Simulation summary

- tetragonal barium silver silicide (BaAg$_{3}$Si) in I4mm: HSE06 hybrid DFT lowest Γ-point phonon frequency excluding acoustic modes (imaginary reported as negative) 27.32 cm⁻¹